First-principles data

Hf3Co4Ge4 [Immm]; BEEF-vdW; density of states within about 0.4 eV of the Fermi energy: 0.681 states/eV per atom
trigonal GeSi11 [P31m], Sb-on-Si substitution (Sb(Si)) (site 5 of 5), 1 in every 66 substituted; DFT (r2SCAN); a: 6.687 Å; unit-cell edge length c: 6.354 Å; ⟨d_NN⟩ (dopant site, 4-fold coordination): 2.576 Å; ΔV_atom/V_atom: 0.725 %
triclinic Y3RhSi3 [P-1], Bi-on-Si substitution (Bi(Si)) (next to 1 Rh, 1 Si and 7 Y), 1 in every 12 substituted; optB88-vdW; density of states within about 0.4 eV of the Fermi energy: 0.572 states/eV per atom
La2ScZrAs4 [P2/m], neutral La vacancy (site 2 of 2), 32-atom cell, from the pure elements; DFT (r2SCAN); E_f: 4.68 eV
tetragonal LaAgCuGe2 [I-4m2]; DFT (PBEsol); density of states within about 0.2 eV of the Fermi energy: 0.271 states/eV per atom; VRH shear modulus G: 52.55 GPa; E_Hill: 134.0 GPa; second-order elastic constant C11: 164.5 GPa; second-order elastic constant C12: 54.79 GPa; second-order elastic constant C13: 74.65 GPa
HfMoCr4 [F-43m], neutral Cr vacancy, 24-atom cell, from the pure elements; DFT (r2SCAN); E_f: 2.47 eV
Ta5Ga3, (100) film, about 10 Å thick; hybrid DFT (HSE06); calculated VBM–CBM gap: 0.00 eV
tetragonal LaCuOTe [P4/nmm], neutral vacancy on the Te sublattice (V(Te)), supercell of 32 atoms; hybrid DFT (HSE06); calculated largest gap near E_F: 1.700 eV; calculated occupied-unoccupied gap: 1.700 eV [lab value: undoped LaCuOTe (P4/nmm): band gap 2.31 eV (298 K, bulk sample)]
Cu4O3 [I41/amd], Cd substituting for Cu (4-fold site), 1 in 16; AM05 (remark: doubtful: it includes the strain energy of another functional's geometry); substitution energy: -0.56 eV
TiTaB3 [Cmcm]; r2SCAN+SOC; density of states within about 0.4 eV of the Fermi energy: 0.171 states/eV per atom
monoclinic KSn2S4 [Cm]; DFT (r2SCAN); harmonic average of the effective mass of holes over crystal directions: 2.861 mₑ
TiMoCu [P4/nmm]; DFT (PBEsol); average volume per atom: 14.2 Å^3/atom